Simulation summary

At the HSE06 hybrid DFT level, a C atom (bonded to 3 Si at 1.79 to 1.80 Å; 0.0 Å from the defect's centre; 0.8 Å into the 4H-SiC from the interface at the C face (000-1) of 4H-SiC) at a C dangling bond (backed by three Si) (charge -1; 0.8 Å into the 4H-SiC from the interface at the C face (000-1) of 4H-SiC) in a stack of SiO2 on the {0001} faces of 4H-SiC (structural model 2) (remark: one small model of the interface) shows an intrinsic-atomic-orbital (IAO) charge of C (ground state) of -1.20 e.